First-principles data

According to harmonic transition-state theory on r2SCAN+rVV10//rev-vdW-DF2, the reaction CH2OH* → CH2* + OH* on Si-terminated C49-TiSi2(021) (axes a < c < b) (remark: the same calculation in rev-vdW-DF2 missed its lab check on barriers; the surface itself rearranges) has a log10 of the forward rate constant in s⁻¹ (200 °C) of 3.9, a log10 of the forward rate constant in s⁻¹ (300 °C) of 5.5, a log10 of the forward rate constant in s⁻¹ (400 °C) of 6.7 and a log10 of the backward rate constant in s⁻¹ (300 °C, per site at unit coverages) of -7.1.
At the PBE0-D3(BJ) on r2SCAN+rVV10 geometries level, the reaction Si-N + H2O → Si-OH + H-N of one molecule with one Si-N bond in a-Hf₂Si₂O₅N₂ (at one 1.78 Å bond picked for a low transition state and for a low product, with the attacked Si bonded to 3 O and 1 N, and the leaving N to 3 Si at angles of 116° and 120° to the bond) (remark: the same calculation in r2SCAN+rVV10 missed its lab check on reaction energies; a learned potential made the glass; the search is unsure in glasses with a metal) shows a reaction energy (from the free gas and the empty glass, negative if favourable) of -2.32 eV.
At the a collision-limit estimate on CCSD(T)//PBE0-D3(BJ) level, the gas-phase reaction SnH3(NH2) → SnH2(NH2) + H (remark: not checked against measurements) shows a log10 of an upper bound on the high-pressure rate constant in s⁻¹ (200 °C) of -17.5, a log10 of an upper bound on the high-pressure rate constant in s⁻¹ (300 °C) of -11.6 and a log10 of an upper bound on the high-pressure rate constant in s⁻¹ (400 °C) of -7.4.
According to r2SCAN+rVV10, a Cl atom (bonded to Al) of gaseous aluminium monochloride (AlCl) (in the isolated-molecule limit) has a bond length Cl-Al of 2.14 Å.
According to r2SCAN+rVV10//rev-vdW-DF2, the reaction CH3O* → HCHO* + H* on Ni/Si-terminated NiSi(111) (remark: not checked against measurements) has a reaction energy (each species adsorbed separately) of -0.22 eV.
At the GGA-PBEsol level, Er on the Ga site in GaAs (gallium arsenide) (zero net charge) (remark: from a small supercell, whose images affect the defect strongly) shows an on-site force constant of Er (in any direction) of 10.3 eV/Å².
According to r²SCAN, an O atom (bonded to 2 In, 1 Ga and 1 Zn; 3.92 Å from the defect) at an O vacancy holding one H (charge -1; as H on metal; the missing O was bonded to 3 In; nearest metals In at 1.8 Å, In at 1.9 Å, In at 2.1 Å, Ga at 3.5 Å and In at 3.7 Å) in amorphous multicomponent oxide with In, Ga and Zn cations in a mole ratio of 3:1:1 (remark: not checked against measurements; a learned potential made the glass; it may ionize in a larger cell; metals trap two of the electrons, and in HSE06 such forms are almost never as stable as charge +1; without the cell's charged background, about 0.2 eV higher per unit of positive charge; with the core hole its sign may differ) has an initial-state O 1s binding-energy shift (relative to its element's mean in the defect-free film) of -0.47 eV and an initial-state O 1s binding-energy shift (relative to the same atom without the defect) of 0.06 eV.
According to HSE, interstitial H atom in the vicinity of the a-ZrO₂/a-SiO₂ interface (4.6 Å from interface 1 in a-ZrO₂, bonded to 1 O for q = +1 and to 3 Zr for q = -1) (remark: one site in one model; one charge is only metastable; the glass itself may hold the carrier; the H stays a proton, with its electrons on the stack's own atoms; this method missed its lab check) has a transition level above valence band of amorphous ZrO2 (+1/0) of 5.31 eV, a transition level below conduction band of amorphous ZrO2 (+1/0) of -0.25 eV, a transition level above valence band of amorphous SiO2 (+1/0) of 6.01 eV and a transition level below conduction band of amorphous SiO2 (+1/0) of 1.46 eV.